Computed values

Within r2SCAN+D3(BJ)-ATM, a neutral V_W center (site 2 of 2) in ordered Mo0.25W0.75S2 (space group No. 44) (24-atom cell, from the pure elements) (remark: doubtful: it includes the strain energy of another functional's geometry) is found to have an energy of formation of 6.31 eV.
Within PET-OMAD-S (machine-learned potential), a neutral v_Mo center in V2TaMoC4 (space group No. 12) (32-atom cell, from the pure elements) is found to have an energy of formation of 2.83 eV.